First-principles data

pair of neutral Cl and Re atoms in vacuum, most stable electronic state found, E = 0 for the dissociated atoms / scalar-relativistic r²SCAN (remark: not checked against measurements; lacks spin-orbit coupling, which matters here) / interatomic potential at 1.6 Å: 5.370 eV / interatomic potential at 1.8 Å: -0.761 eV / interatomic potential at 2 Å: -2.944 eV
gas-phase reaction Al(CH3CH(CH3)O)Cl2 → Al(CH3CH(CH2)O)Cl + HCl / r²SCAN-D4//PBE0-D3(BJ) (remark: not checked against measurements) / enthalpy change for the reaction at 298 K: 247.6 kJ mol⁻¹